TeSO5 (No. 2), missing O atom / the study of a defect in DD-RSH-CAM (in r2SCAN+rVV10's lattice) / DD-RSH-CAM energy separation between the deepest defect level and the nearer of the VBM and CBM: 3.12 eV / E_C − E_D of the anion vacancy (DD-RSH-CAM): 3.12 eV